Computed values

Within r2SCAN, neutral interstitial carbon (C_{i}) in Ga3Ir4Mn (space group No. 139) (32-atom cell, μi = μi(pure element)) is found to have a defect formation energy of 3.67 eV.

Al2Ga3N3P2(11-20) surface (space group No. 160) (film 6.8 angstroms in thickness) was studied in HSE06, where its electron affinity equals 3.72 eV.

Within r2SCAN, Hf substituting for Pt in PtCu3 (space group Pm-3m) (1 in 8) is found to have a lattice constant a of 3.703 Å, a mean distance from the doped site to its 12 nearest neighbours of 2.650 Å and a change in volume per atom of 1.320 %.

Within r2SCAN, Bi substituting for Sn in HfCuSn (space group I4/mmm) (1 in 10) is found to have a lattice constant a of 4.023 Å, a lattice constant c of 13.95 Å, a mean distance from the doped site to its 9 nearest neighbours of 2.864 Å and a change in volume per atom of 0.737 %.

The neutral magnesium vacancy (VMg) in MgLiKO2 (space group No. 12) (30-atom simulation cell) was studied in DD-RSH-CAM (remark: doubtful), where its calculated widest gap near the Fermi level equals 3.966 eV and its calculated gap between filled and empty levels equals 3.966 eV.

Within PBEsol, a silver atom occupying a germanium lattice site (AgGe) in β-MoGe2 (space group No. 139) (substituted fraction x = 1/18) is found to have a substitution energy of 1.93 eV.

Within PBEsol, a gadolinium atom occupying a titanium lattice site (GdTi) (site 2 of 2) in Ni3Ti-type Pd3Ti (substituted fraction x = 1/12) (remark: doubtful: the average over energy may be far from the value at the Fermi level itself, and can even change the other way) is found to have a density of states within about 0.4 eV of the Fermi level of 0.325 states/eV per atom.

FeVTa6(100) surface (space group No. 139) (film 6.7 angstroms in thickness) was studied in PBEsol, where its calculated band gap equals 0.00 eV.